First-principles data

r2SCAN+rVV10//rev-vdW-DF2 predicts that an adlayer of CO on Si-terminated tetragonal MoSi2(112) (1.24 nm² cell) (remark: not checked against measurements; the surface itself rearranges) has an integral adsorption energy per adsorbate at 6.5 nm⁻² (negative if bound) of -0.74 eV, an integral adsorption energy per adsorbate at 8.1 nm⁻² (negative if bound) of -0.74 eV and an integral adsorption energy per adsorbate at 9.7 nm⁻² (negative if bound) of -0.70 eV.
optB88-vdW//rev-vdW-DF2 predicts that an adlayer of chd on Ru(10-11) (1.59 nm² cell, chd: 1,3-cyclohexadiene) (remark: not checked against measurements; lies above a mixture of thinner and denser layers in rev-vdW-DF2) has an integral adsorption energy per adsorbate at 3.2 nm⁻² (negative if bound) of -1.88 eV.